Simulation summary

- Bi2Al4O9 (Pbam), P substituting for O (site 2 of 4), 1 in 18: r2SCAN net spin moment of the cell 1 μB, largest spin moment on one atom 0.444 μB
- BaTa2O6 (barium metatantalate) (#123), neutral oxygen vacancy defect (6-fold site), 36-atom cell: r2SCAN+rVV10 (remark: doubtful: the moment doesn't fit the electron count, so bands are partly filled on this k-mesh) net spin moment of the cell 1.503 μB, largest spin moment on one atom 0.052 μB
- M-yttrium tantalate (#15), copper dopant on a tantalum site, 25% Cu: HSE12s net spin moment of the cell 2 μB, largest spin moment on one atom 0.777 μB
- K2MgCl2I2 (#139), neutral interstitial hydrogen atom, 35-atom cell: TASK net spin moment of the cell 1 μB